Simulation summary

- rs-GaN with 2.08 cation% Li and 4.17 cation% Ti, zero pressure, one Ga<sub>45</sub>Ti<sub>2</sub>LiN<sub>48</sub> SQS: r2SCAN+rVV10 (remark: this method missed its lab check) energy relative to the wurtzite-type (B4) structure 782.8 meV per formula unit